DFT results

- hexagonal La2O3 (P-3m1), N on O's site, net spin 2 μB at charge +3 and 1 μB at charge +2: DD-r2SCAN (remark: one charge is never the lowest (negative U); from an extrapolated curve; such barriers missed their lab check, and real ones can be far lower) height of the crossing point above the initial-state minimum in the configuration coordinate diagram, electron capture at q = +3 1.66 eV
- β-Si$_3$N$_4$, vacant N site complexed with a substitutional C impurity at the N site, on the N site with 3 Si neighbours at a mean 1.74 Å and the N site with 3 Si neighbours at a mean 1.74 Å, net spin 1 μB at charge -1 and 0 μB at charge -2, in a metastable form at charge -1: HISS (remark: the pair isn't bound at some charges; such barriers missed their lab check, and real ones can be far lower) height of the crossing point above the initial-state minimum in the configuration coordinate diagram, electron capture at q = -1 0.70 eV, Marcus activation energy for electron capture by the defect in charge state -1 0.47 eV, hole capture barrier from Marcus theory (initial charge state -2) 2.28 eV
- tetragonal rutile SnO$_2$, substitutional Au impurity at the Sn site, net spin 1 μB at charge 0 and 2 μB at charge -1: HSE06 (remark: the spin is unsure; such barriers missed their lab check, and real ones can be far lower) height of the crossing point above the initial-state minimum in the configuration coordinate diagram, electron capture at q = 0 0.14 eV, Marcus activation energy for electron capture by the defect in charge state 0 0.13 eV, hole capture barrier from Marcus theory (initial charge state -1) 0.51 eV
- bixbyite Y$_2$O$_3$, substitutional Cu impurity at the Y site, on the Y site with 6 O neighbours at a mean 2.28 Å, net spin 2 μB at charge +2 and 1 μB at charge +1: HISS (remark: the same atoms are lower as another defect; the host also self-traps holes; such barriers missed their lab check, and real ones can be far lower) height of the crossing point above the initial-state minimum in the configuration coordinate diagram, hole capture at q = +1 0.03 eV, hole capture barrier from Marcus theory (initial charge state +1) 0.02 eV
- zinc-blende ZnSe (F-43m), Pb on Zn's site, net spin 0 μB at charge +2 and 1 μB at charge +1: DD-r2SCAN (remark: such barriers missed their lab check, and real ones can be far lower) height of the crossing point above the initial-state minimum in the configuration coordinate diagram, electron capture at q = +2 1.78 eV, Marcus activation energy for electron capture by the defect in charge state +2 2.24 eV, height of the crossing point above the initial-state minimum in the configuration coordinate diagram, hole capture at q = +1 0.02 eV, hole capture barrier from Marcus theory (initial charge state +1) 0.01 eV
- zinc-blende CdTe (F$\bar{4}$3m, cubic), substitutional Sb impurity at the Cd site, net spin 0 μB at charge +1 and 1 μB at charge 0: DD-r2SCAN (remark: one vibration describes it poorly; such barriers missed their lab check, and real ones can be far lower) height of the crossing point above the initial-state minimum in the configuration coordinate diagram, electron capture at q = +1 0.06 eV
- quartz (SiO$_2$) (P3$_2$21, trigonal), substitutional C impurity at the O site complexed with a substitutional As impurity at the Si site, net spin 0 μB at charge +1 and 1 μB at charge 0: HSE06 (remark: it has rearranged away from the named sites; the same atoms are lower as another defect; such barriers missed their lab check, and real ones can be far lower) height of the crossing point above the initial-state minimum in the configuration coordinate diagram, electron capture at q = +1 2.49 eV, Marcus activation energy for electron capture by the defect in charge state +1 2.02 eV, height of the crossing point above the initial-state minimum in the configuration coordinate diagram, hole capture at q = 0 0.55 eV, hole capture barrier from Marcus theory (initial charge state 0) 0.43 eV
- zinc-blende GaAs, substitutional Mo impurity at the Ga site, net spin 1 μB at charge 0 and 0 μB at charge -1: DD-r2SCAN (remark: the spin is unsure; such barriers missed their lab check, and real ones can be far lower) height of the crossing point above the initial-state minimum in the configuration coordinate diagram, electron capture at q = 0 0.00 eV, Marcus activation energy for electron capture by the defect in charge state 0 0.00 eV
- C (Fd-3m), Sn on C's site next to a vacancy of C, net spin 1 μB at charge +1 and 2 μB at charge 0: HSE06 (remark: from an extrapolated curve; such barriers missed their lab check, and real ones can be far lower) height of the crossing point above the initial-state minimum in the configuration coordinate diagram, hole capture at q = 0 2.07 eV
- baddeleyite-type HfO$_2$, interstitial H atom complexed with a substitutional In impurity at the Hf site, net spin 1 μB at charge -1 and 0 μB at charge -2, in a metastable form at charge -2: HSE06 (remark: one charge is never the lowest (negative U); a lower electronic state was found; the pair isn't bound at some charges; one charge would lose its carrier to a band; such barriers missed their lab check, and real ones can be far lower) height of the crossing point above the initial-state minimum in the configuration coordinate diagram, electron capture at q = -1 0.20 eV, Marcus activation energy for electron capture by the defect in charge state -1 0.19 eV
- zinc-blende SiGe (F-43m), C on Si's site next to a vacancy of Ge, an ordered alloy, net spin 1 μB at charge -1 and 0 μB at charge -2: HISS (remark: the same atoms are lower as another defect; such barriers missed their lab check, and real ones can be far lower) height of the crossing point above the initial-state minimum in the configuration coordinate diagram, electron capture at q = -1 0.00 eV, Marcus activation energy for electron capture by the defect in charge state -1 0.00 eV, hole capture barrier from Marcus theory (initial charge state -2) 1.32 eV
- 4H-SiC, substitutional Cl impurity at the C site complexed with a substitutional As impurity at the Si site, on the hexagonal site of C and the hexagonal site of Si, net spin 0 μB at charge +2 and 1 μB at charge +1, in a metastable form at charge +2: DD-r2SCAN (remark: depends on the cell's size; from an extrapolated curve; such barriers missed their lab check, and real ones can be far lower) height of the crossing point above the initial-state minimum in the configuration coordinate diagram, hole capture at q = +1 1.31 eV
- hexagonal GeO$_2$, substitutional S impurity at the O site, net spin 0 μB at charge +2 and 1 μB at charge +1, in a metastable form at charge +1: r2SCAN (remark: it has rearranged away from the named sites; the same atoms are lower as another defect; the carrier changes its orbital on the way; from an extrapolated curve; such barriers missed their lab check, and real ones can be far lower) height of the crossing point above the initial-state minimum in the configuration coordinate diagram, electron capture at q = +2 0.08 eV
- rutile (TiO$_2$), substitutional Fe impurity at the Ti site, net spin 4 μB at charge +2 and 3 μB at charge +1: HSE06 (remark: one charge is never the lowest (negative U); the spin is unsure; depends on the cell's size; such barriers missed their lab check, and real ones can be far lower) height of the crossing point above the initial-state minimum in the configuration coordinate diagram, electron capture at q = +2 1.17 eV
- wurtzite AlN, interstitial H atom complexed with a substitutional B impurity at the Al site, net spin 1 μB at charge 0 and 0 μB at charge -1, in a metastable form at charge -1: HISS (remark: one charge is never the lowest (negative U); such barriers missed their lab check, and real ones can be far lower) height of the crossing point above the initial-state minimum in the configuration coordinate diagram, electron capture at q = 0 0.00 eV, Marcus activation energy for electron capture by the defect in charge state 0 0.01 eV
- bixbyite In2O3 (Ia-3), Ti on In's site next to a vacancy of In, on the In site with 6 O neighbours at a mean 2.18 Å and the In site with 6 O neighbours at a mean 2.19 Å, net spin 1 μB at charge +1 and 0 μB at charge 0: HSE06 (remark: one charge is never the lowest (negative U); such barriers missed their lab check, and real ones can be far lower) height of the crossing point above the initial-state minimum in the configuration coordinate diagram, electron capture at q = +1 0.09 eV, Marcus activation energy for electron capture by the defect in charge state +1 0.08 eV
- monoclinic ZrO$_2$ (P2$_1$/c, monoclinic), substitutional Zn impurity at the Zr site, net spin 0 μB at charge 0 and 1 μB at charge -1: DD-r2SCAN (remark: one charge is never the lowest (negative U); one vibration describes it poorly; the carrier changes its orbital on the way; the host also self-traps holes; from an extrapolated curve; such barriers missed their lab check, and real ones can be far lower) height of the crossing point above the initial-state minimum in the configuration coordinate diagram, hole capture at q = -1 0.27 eV, hole capture barrier from Marcus theory (initial charge state -1) 0.26 eV
- MgO (Fm-3m), vanadium (V, which isn't a vacancy) on Mg's site, net spin 1 μB at charge +2 and 2 μB at charge +1: DD-r2SCAN (remark: from an extrapolated curve; such barriers missed their lab check, and real ones can be far lower) height of the crossing point above the initial-state minimum in the configuration coordinate diagram, hole capture at q = +1 0.21 eV
- diamond cubic Si, interstitial O atom complexed with an Al substitutional, net spin 0 μB at charge +1 and 1 μB at charge 0: r2SCAN (remark: one charge is never the lowest (negative U); one charge would lose its carrier to a band; one vibration describes it poorly; from an extrapolated curve; such barriers missed their lab check, and real ones can be far lower) height of the crossing point above the initial-state minimum in the configuration coordinate diagram, electron capture at q = +1 0.01 eV
- HfZrO$_4$ (Pc, monoclinic), substitutional Cr impurity at the Hf site, net spin 2 μB at charge 0 and 3 μB at charge -1: HSE06 (remark: the host also self-traps holes; such barriers missed their lab check, and real ones can be far lower) height of the crossing point above the initial-state minimum in the configuration coordinate diagram, hole capture at q = -1 0.08 eV, hole capture barrier from Marcus theory (initial charge state -1) 0.03 eV
- theta-Al$_2$O$_3$, substitutional N impurity at the O site, on the O site with 3 Al neighbours at a mean 1.79 Å, net spin 1 μB at charge 0 and 0 μB at charge -1, in a metastable form at charge -1: HSE06 (remark: such barriers missed their lab check, and real ones can be far lower) height of the crossing point above the initial-state minimum in the configuration coordinate diagram, electron capture at q = 0 0.73 eV, Marcus activation energy for electron capture by the defect in charge state 0 0.76 eV, height of the crossing point above the initial-state minimum in the configuration coordinate diagram, hole capture at q = -1 0.84 eV, hole capture barrier from Marcus theory (initial charge state -1) 0.73 eV
- wurtzite ZnO (P63mc), N on O's site next to a vacancy of Zn, net spin 2 μB at charge +1 and 1 μB at charge 0, in a metastable form at charge +1: HISS (remark: one charge is never the lowest (negative U); such barriers missed their lab check, and real ones can be far lower) height of the crossing point above the initial-state minimum in the configuration coordinate diagram, hole capture at q = 0 0.22 eV
- HfSiO$_4$ (I4$_1$/amd, tetragonal), substitutional Ti impurity at the Hf site, net spin 1 μB at charge -1 and 2 μB at charge -2: r2SCAN (remark: from an extrapolated curve; such barriers missed their lab check, and real ones can be far lower) height of the crossing point above the initial-state minimum in the configuration coordinate diagram, electron capture at q = -1 0.07 eV, Marcus activation energy for electron capture by the defect in charge state -1 0.08 eV
- β-Ga2O3 (C2/m), Li on Ga's site next to interstitial H, on the Ga site with 4 O neighbours at a mean 1.84 Å, net spin 2 μB at charge +1 and 1 μB at charge 0: DD-r2SCAN (remark: the host also self-traps holes; from an extrapolated curve; such barriers missed their lab check, and real ones can be far lower) height of the crossing point above the initial-state minimum in the configuration coordinate diagram, hole capture at q = 0 0.07 eV
- wurtzite GaN, vacant N site complexed with a substitutional B impurity at the Ga site, net spin 0 μB at charge +3 and 1 μB at charge +2: HISS (remark: one charge is never the lowest (negative U); from an extrapolated curve; such barriers missed their lab check, and real ones can be far lower) height of the crossing point above the initial-state minimum in the configuration coordinate diagram, electron capture at q = +3 0.70 eV
- Si$_2$N$_2$O (Cmc2$_1$, orthorhombic), substitutional Ni impurity at the Si site, net spin 4 μB at charge 0 and 3 μB at charge -1: r2SCAN (remark: the spin is unsure; from an extrapolated curve; such barriers missed their lab check, and real ones can be far lower) height of the crossing point above the initial-state minimum in the configuration coordinate diagram, hole capture at q = -1 0.05 eV
- zircon-type ZrSiO$_4$, substitutional Y impurity at the Zr site, net spin 1 μB at charge 0 and 0 μB at charge -1: HSE06 (remark: the carrier changes its orbital on the way; depends on the cell's size; from an extrapolated curve; such barriers missed their lab check, and real ones can be far lower) height of the crossing point above the initial-state minimum in the configuration coordinate diagram, electron capture at q = 0 2.33 eV, height of the crossing point above the initial-state minimum in the configuration coordinate diagram, hole capture at q = -1 0.15 eV
- antiferrodistortive SrTiO$_3$, substitutional Hg impurity at the Ti site, net spin 1 μB at charge +1 and 0 μB at charge 0, in a metastable form at charge +1: HISS (remark: one charge is never the lowest (negative U); depends on the cell's size; may include a distortion of the host itself; such barriers missed their lab check, and real ones can be far lower) height of the crossing point above the initial-state minimum in the configuration coordinate diagram, electron capture at q = +1 0.39 eV, Marcus activation energy for electron capture by the defect in charge state +1 0.46 eV, height of the crossing point above the initial-state minimum in the configuration coordinate diagram, hole capture at q = 0 0.03 eV, hole capture barrier from Marcus theory (initial charge state 0) 0.02 eV
- rhombohedral perovskite LaAlO$_3$, substitutional Co impurity at the Al site, net spin 3 μB at charge -1 and 2 μB at charge -2: HISS (remark: such barriers missed their lab check, and real ones can be far lower) height of the crossing point above the initial-state minimum in the configuration coordinate diagram, electron capture at q = -1 0.14 eV, Marcus activation energy for electron capture by the defect in charge state -1 0.14 eV